1. PuMg2N3 [Pnma]: r²SCAN energy of formation -1.15 eV/atom
2. Zn2La3 [P4/mmm]: r²SCAN energy of formation -0.27 eV/atom
3. Sr2AgAu4Sb3 [P-4m2]: r²SCAN+rVV10 energy of formation -0.55 eV/atom
4. ZrYSe3 [C2]: r²SCAN+rVV10 energy of formation -1.85 eV/atom